Computed values

1. a free-standing (011) film of 10 cation layers cut from polar orthorhombic (Pca21) ZrO2, polar axis c, bare, faces named by its polarization as cut: r2SCAN on r2SCAN+rVV10 geometries (remark: not checked against measurements; the film left that phase as it relaxed, and what it became depends on the search) excess energy per surface area (mean of both faces, relative to the crystal) 1.339 J/m², energy relative to the bulk monoclinic (P21/c) phase 366.3 meV per cation, vacuum level at the polarization's positive face minus that at its negative face 0.00 eV
2. free-standing HfO₂ slab (parent phase: polar orthorhombic Pca21, orientation: (111), cation layers: 2), polar c axis, in-plane lattice parameters relaxed, as-cut surface areas, clean surfaces, faces labeled by the as-cut polarization: PBEsol on r2SCAN+rVV10 geometries (remark: not checked against measurements; the film left that phase as it relaxed, and what it became depends on the search) excess energy per surface area (mean of both faces, relative to the crystal) 0.887 J/m², energy relative to the bulk monoclinic (P21/c) phase 681.5 meV per cation, vacuum level at the polarization's positive face minus that at its negative face 0.00 eV
3. t-Hf₀.₅Zr₀.₅O₂ (001) slab in vacuum (P42/nmc, 6 cation layers), Miller indices referred to a 3.6 × 3.6 × 5.2 Å cell, alternating Hf and Zr planes, 3 H₂O adsorbed per 26 Å² cell on each surface: r2SCAN on r2SCAN+rVV10 geometries (remark: not checked against measurements; the film left that phase as it relaxed, and what it became depends on the search) excess energy per surface area (mean of both faces, relative to the crystal and free H2O at 0 K) -0.650 J/m², energy relative to the bulk monoclinic (P21/c) phase and free H2O at 0 K -59.8 meV per cation